ThTiB4 (Cmmm) | r2SCAN meta-GGA | density of states N(E) averaged over approximately EF ± 0.4 eV 0.297 states/eV per atom
rock-salt TiN | DFT-LDA | density of states N(E) averaged over approximately EF ± 0.4 eV 0.410 states/eV per atom
Al4N3P (Amm2), neutral N interstitial, 32-atom cell | DFT (PBEsol) | density of states N(E) averaged over approximately EF ± 0.4 eV 0.070 states/eV per atom
cubic ReO3, tantalum on the rhenium site (Ta_Re), 1 in every 8 substituted | r²SCAN+SOC (remark: doubtful: the k-mesh, or the interpolation on it, may be too coarse) | density of states N(E) averaged over approximately EF ± 0.4 eV 0.220 states/eV per atom
Mn (Fm-3m), Ni substituting for Mn, 1 in 27 | DFT (PBEsol) (remark: doubtful) | density of states N(E) averaged over approximately EF ± 0.4 eV 1.432 states/eV per atom
PtPdSi2 (Pmn21), (100) surface, 7.1 Å film | DFT (PBEsol) | density of states N(E) averaged over approximately EF ± 0.4 eV 0.402 states/eV per atom
Sr2Ca2InBi (Pmm2) | SCAN | density of states N(E) averaged over approximately EF ± 0.4 eV 0.625 states/eV per atom
rhombohedral HgSiN2 (No. 160), gallium on the silicon site (Ga_Si), 1 in every 7 substituted | DFT (PBEsol) (remark: doubtful: the average over energy may be far from the value at the Fermi level itself, and can even change the other way) | density of states N(E) averaged over approximately EF ± 0.4 eV 0.192 states/eV per atom